Computed values

Within DFT (r2SCAN), an interstitial Cs impurity in carbon-doped silicon oxide (SiCOH) with 2 CH3 per 3 Si (charge state q = +1, arithmetic mean over cells) (remark: the glass is a bond-switching model) is found to have a Cs Bader charge, initial configuration of migration of 0.92 e, a total magnetic moment in the initial state of migration of 0 μ_B, a distance between Cs and the closest neighboring atom in the initial configuration for migration of 3.01 Å and a network deformation energy of the glass in the initial configuration of the diffusion hop of 0.29 eV.